Computed values

formula; symmetry; functional; Pb–Te nearest-neighbor distance [Å]; Rb–Te nearest-neighbor distance [Å]
Pb2Rb2Te3; C2/c, #15; r2SCAN+rVV10; 3.05; 3.68